Simulation summary

| Crystal | Space group | Functional | Electron-phonon resistivity at 300 K [micro-ohm cm] |
|---|---|---|---|
| Hf<sub>2</sub>V<sub>2</sub>CN<sub>3</sub> | Cmmm | r2SCAN | 43.0 |